Calculated properties

Formula  System  Method  Remark  Result
amorphous SiO2 with 4.1 OH/nm²  reaction [C6H4N3]* + Mo(CO)6 → [C6H4N3]Mo(CO)5* + CO at a full inhibitor layer of benzotriazole (bound by benzotriazole + OH* → C6H4N3* + H2O; 2.1 per nm²), less one molecule per cell,, lateral cell area 1.45 nm², under 10 Pa of gas  transition-state theory on r2SCAN+rVV10  not checked against measurements; from a constrained structure, not a true saddle; one patch of a glass that a learned potential made; the reference layer relaxed to a lower form; the slab has a lower form; with estimated vibrations  log10 of the net rate per site in s⁻¹, ignoring competing reactions (150 °C) -11.0; log10 of the net rate per site in s⁻¹, ignoring competing reactions (250 °C) -8.8; log10 of the net rate per site in s⁻¹, ignoring competing reactions (350 °C) -7.3
clean (110) surface of tungsten  reaction Hf(NEtMe)4 → Hf(NEtMe)3* + NEtMe* (Hf(NEtMe)4 = tetrakis(ethylmethylamido)hafnium) at a full inhibitor layer of butylphosphonic acid (bound by BuPO3H2 → PC4H10O3* + ½ H2; 5.4 per nm²), less one molecule per cell,, lateral cell area 1.48 nm², under 10 Pa of gas  transition-state theory on rev-vdW-DF2//r2SCAN+rVV10  not checked against measurements; a surface atom is drawn up, over an unknown barrier; from a constrained structure, not a true saddle; its electronic state is in doubt; the final products' energy is unknown; the inhibitors move aside, over an unknown barrier; the reference layer relaxed to a lower form; with estimated vibrations  log10 of the net rate per site in s⁻¹, ignoring competing reactions (150 °C) -143.0; log10 of the net rate per site in s⁻¹, ignoring competing reactions (250 °C) -117.0; log10 of the net rate per site in s⁻¹, ignoring competing reactions (350 °C) -99.3
amorphous Si3N4 with 4.3×10¹⁴ cm⁻² NH2 and 4.3×10¹⁴ cm⁻² NH  reaction NH2* + imidazole → N2C3H3* + NH3, lateral cell area 1.16 nm², under 10 Pa of gas  transition-state theory on r2SCAN+rVV10  this method missed its lab check on sticking probabilities; its edge-sharing tetrahedra may be unusually reactive; one patch of a glass that a learned potential made; other bonds change too; the slab has a lower form; with estimated vibrations  log10 of the net rate per site in s⁻¹, ignoring competing reactions (150 °C) -10.4; log10 of the net rate per site in s⁻¹, ignoring competing reactions (250 °C) -8.5; log10 of the net rate per site in s⁻¹, ignoring competing reactions (350 °C) -7.2; log10 of the net rate per site in s⁻¹, ignoring competing reactions (450 °C) -6.3
bare Ru(0001)  reaction HfCp(NMe2)3 → C11H22HfN3* + H* (by C-H scission; HfCp(NMe2)3 = (cyclopentadienyl)tris(dimethylamido)hafnium) at a full inhibitor layer of 1,3-dimethylimidazol-2-ylidene (bound by IMe → C5H7N2* + ½ H2; 3.8 per nm²), 1.57 nm² cell, gas at 10 Pa  transition-state theory on r2SCAN+rVV10  not checked against measurements; from a constrained structure, not a true saddle; the final products' energy is unknown; with estimated vibrations  log10 of the net rate per site in s⁻¹, ignoring competing reactions (150 °C) -40.7; log10 of the net rate per site in s⁻¹, ignoring competing reactions (250 °C) -34.3; log10 of the net rate per site in s⁻¹, ignoring competing reactions (350 °C) -29.8
amorphous Al2O3 with 7.2 OH/nm²  reaction O-H* + MoO2Cl2 → O-MoO2Cl* + HCl at a full inhibitor layer of pyridine (bound by pyridine → pyridine*; 0.9 per nm²), lateral cell area 1.11 nm², under 10 Pa of gas  transition-state theory on HSE06-D3(BJ)//r2SCAN+rVV10  not checked against measurements; one patch of a glass that a learned potential made; the slab has a lower form; with estimated vibrations  log10 of the net rate per site in s⁻¹, ignoring competing reactions (250 °C) 4.2; log10 of the net rate per site in s⁻¹, ignoring competing reactions (400 °C) 4.2; log10 of the net rate per site in s⁻¹, ignoring competing reactions (550 °C) 4.1
clean TiN (100) facet  reaction Ru(PhEt)(Et-chd) → Ru(PhEt)* + Et-chd* (Ru(PhEt)(Et-chd) = (1-ethyl-1,4-cyclohexadiene)(ethylbenzene)ruthenium) at a full inhibitor layer of bis(dimethylamino)dimethylsilane (bound by SiMe2(NMe2)2 → SiC4H12N* + C2H6N*; 1.1 per nm²), lateral cell area 1.78 nm², under 10 Pa of gas  transition-state theory on optB88-vdW//r2SCAN+rVV10  not checked against measurements; a by-product's leaving isn't counted; a spectator ligand has slipped on or left its metal; a structure isn't fully relaxed; from a constrained structure, not a true saddle; its electronic state is in doubt; with estimated vibrations  log10 of the net rate per site in s⁻¹, ignoring competing reactions (150 °C) -21.6; log10 of the net rate per site in s⁻¹, ignoring competing reactions (250 °C) -17.7; log10 of the net rate per site in s⁻¹, ignoring competing reactions (350 °C) -15.1
amorphous HfO2 with 6.7 OH per nm²  reaction O-H* + HfCl4 → O-HfCl3* + HCl at a full inhibitor layer of butylphosphonic acid (bound by BuPO3H2 + OH* → PC4H10O3* + H2O; 3.3 per nm²), 1.19 nm² cell, gas at 10 Pa  transition-state theory on optB88-vdW//r2SCAN+rVV10  not checked against measurements; one patch of a glass that a learned potential made; the top may be a constrained point on the way into the layer; with estimated vibrations  log10 of the net rate per site in s⁻¹, ignoring competing reactions (150 °C) 2.5; log10 of the net rate per site in s⁻¹, ignoring competing reactions (250 °C) 2.5; log10 of the net rate per site in s⁻¹, ignoring competing reactions (350 °C) 1.9